Simulation summary

Within r2SCAN, LaPO4 (I-42m) is found to have a density of 4.74 g/cm³, an energy above competing phases of 55 meV/atom and a cohesive energy of 6.36 eV/atom. In experiments on LaPO4 (monazite, P21/c), the density is 5.08 g/cm³ (calculated from cell).